DFT results

With r²SCAN, we obtain for Sc2Si3S(010) [Cmcm] a work function of 5.52 eV.

Calculations on intermetallic Zr5AgIn2(112) [I4/mcm] with r²SCAN yield a work function of 3.80 eV.

Calculations on the (101) surface of Pd2AuTl [P4/mmm] with r²SCAN yield a work function of 4.45 eV.

Calculations on B2 TiRu(100) [Pm-3m] with r²SCAN yield a work function of 3.17 eV.

Calculations on the (210) surface of WOsSi [F-43m] with r²SCAN yield a work function of 4.65 eV.

With r²SCAN, we obtain for Ta3C2Sb2(0001) [R-3m] a work function of 4.35 eV.

With r²SCAN, we obtain for the (03-31) surface of Nb9O [P-3m1] a work function of 4.42 eV.

With r²SCAN, we obtain for intermetallic MgCu3(111) [Pm-3m] a work function of 4.27 eV.

Calculations on a (110) slab of HfGe2 (hafnium digermanide) [Pmmn] with r²SCAN yield a work function of 4.20 eV.

With r2SCAN+rVV10, we obtain for intermetallic CoZn3(211) [Pm-3m] a work function of 4.46 eV.

With r2SCAN+rVV10, we obtain for intermetallic Na2LaInPb4(103) [I4/mmm] a work function of 3.52 eV.

Calculations on a (101) slab of MnCoGe2 (manganese cobalt germanide) [P21] with r²SCAN yield a work function of 4.72 eV.

With r²SCAN, we obtain for intermetallic GdMgSn(110) [I4/mmm] a work function of 3.82 eV.

Calculations on a (10-12) slab of HfTi2N3 (hafnium titanium nitride) [P63/mmc] with r²SCAN yield a work function of 3.54 eV.

With r²SCAN, we obtain for a (211) slab of TiNi4As2 (titanium nickel arsenide) [P42/mnm] a work function of 4.65 eV.

With r²SCAN, we obtain for intermetallic Zr4W3Mo3Re2(11-1) [C2/m] a work function of 2.98 eV.